Simulation summary

We ran DFT-r2SCAN on an extra Sc atom in porous organosilicate glass (SiCOH) with two methyl groups to three Si (Fermi level at mid-gap) (remark: not checked against measurements; the glass is a bond-switching model; a higher charge may be more stable) and found that its energetically favored charge state is 1 e.

When CpRu(CO)2(C2H5)(ads) → CpRu(CO)2(CHCH3)(ads) + H(ads) on Ru(0001) at a C$_2$H$_5$ precoverage of 5.0 nm⁻² (1.59 nm² cell) is calculated with r2SCAN+rVV10//rev-vdW-DF2 (remark: the same calculation in rev-vdW-DF2 missed its lab check on clean surfaces' barriers; the layer rearranges into a higher form than its reference, and a lower one may exist; the search may have missed a lower arrangement of the layer; it binds differently on the clean surface), the ΔE$_a$,app (covered − clean), with gas-phase reference states is 2.01 eV.

We ran DFT-HSE06 on O interstitial near the amorphous La$_2$O$_3$/amorphous SiO$_2$ interface (3.3 Å into the amorphous La2O3 from interface 1, bonded to 3 La + 1 O at charge 0, bonded to 4 La at charge -2) (remark: one site in one model; a metastable level; the defect moves or rebonds away from this site; not converged with the cell's size; this method missed its lab check) and found that its ε(-1/-2) − E$_{VBM}$, a-La$_2$O$_3$ is 1.20 eV, its energy from the -1/-2 transition level up to the amorphous La$_2$O$_3$ CBM is 3.53 eV, its ε(-1/-2) − E$_{VBM}$, a-SiO$_2$ is 3.31 eV and its energy from the -1/-2 transition level up to the amorphous SiO$_2$ CBM is 4.16 eV.

When WOF$_4$ adsorbed on the H-precovered (7.2 nm⁻²), Si-terminated (112) surface of tetragonal WSi$_2$ (1.24 nm² cell) is calculated with optB88-vdW//rev-vdW-DF2 (remark: the same calculation in rev-vdW-DF2 missed its lab check on clean surfaces; it binds differently on the clean surface), the weakening of adsorption relative to the clean surface (positive if weaker) is 0.08 eV.

We ran optB88-vdW//rev-vdW-DF2 on the reaction AlBrCl$_2$* → AlBrCl* + Cl* on Al-terminated D023-ZrAl$_3$(110) (remark: the same calculation in rev-vdW-DF2 missed its lab check) and found that its activation energy from the adsorbed reactant is 0.13 eV and its E$_{TS}$ relative to the gas-phase reactant is -2.12 eV.

We ran DFT-HSE06 on La on Al's site next to a vacancy of O in alpha-Al2O3 (R-3c) (charge -1, spin 1/2, about C1 symmetry, nucleus: O with 4 Al at 1.86 to 2.06 Å, 2.9 Å from the atom with the most spin) and found that its ¹⁷O HFC principal value A$_{ii}$ (lowest in magnitude) is -21.7 MHz, its principal component of A(¹⁷O) with the second-largest magnitude is -22.1 MHz, its ¹⁷O principal hyperfine coupling constant (largest in magnitude) is -30.7 MHz and its core contribution to the ¹⁷O Fermi contact term is 1.61 MHz.

We ran transition-state theory on r2SCAN+rVV10 on a single Ti adatom on bare WC(0001), ending in W (remark: this method missed its lab check on barriers; only a scale, as the barrier is under 3 kT) and found that its surface-diffusion hop rate per path, lowest-barrier direction, 400 °C is 1.2e+11 s⁻¹.

We ran optB88-vdW//rev-vdW-DF2 on the Ir(100) surface with adsorbed Ir(CH$_3$C(O)CHC(CH$_2$)O) (remark: the same calculation in rev-vdW-DF2 missed its lab check) and found that its energy of formation from Ir(s), CH$_4$(g), H$_2$O(g) and H$_2$(g) is 4.30 eV.

When interstitial H in non-crystalline In-Ti oxide of metal ratio In:Ti = 5:1 (155-atom sample no. 6, Fermi level at the conduction band minimum, against ½H2) is calculated with DFT-r2SCAN (remark: a learned potential made the glass; not checked against measurements; includes a lasting rearrangement of the glass), the defect formation energy at the lowest-energy site (q = -1, OH beside two trapped electrons) is 0.05 eV.

We ran r2SCAN+rVV10 on Pt(MeCp)Me3 adsorbed on hydroxylated β-Ga2O3(010), with 5.8 terminal OH and 5.8 bridging OH per nm² (coverage 0.73 per nm², intact) (remark: not checked against measurements) and found that its energy of adsorption, negative when adsorption is favorable is -0.95 eV.

We ran DFT (LDA) on polar orthorhombic (Pca21) Hf0.5Zr0.5O2 with Er on 6.25% of the cation sites and compensating vacancies on 1.56% of the O sites (clamped to the polar phase's (001) plane at 0% biaxial strain, in its own lowest orientation, one quasi-random Hf15Zr15Er2O63 cell) (remark: not checked against measurements) and found that its shortest lattice parameter of the pseudocubic cell is 5.011 Å, its second-longest pseudocubic lattice parameter is 5.041 Å and its pseudocubic long-axis length is 5.206 Å.

We ran transition-state theory on r2SCAN+rVV10 on the reaction CH3* + H* → CH4(g) (recombinative desorption) at two bonded surface atoms (Ga-CH3 and N-H) on otherwise clean GaN(10-10), with one In atom in the nearest like top site that isn't bonded to the site (1.32 nm² cell) (remark: this method missed its lab check on barriers) and found that its common logarithm of the reaction rate constant over the barrier (s⁻¹) at T = 700 °C is 1.4, its common logarithm of the reaction rate constant over the barrier (s⁻¹) at T = 900 °C is 3.4 and its common logarithm of the reaction rate constant over the barrier (s⁻¹) at T = 1100 °C is 4.9.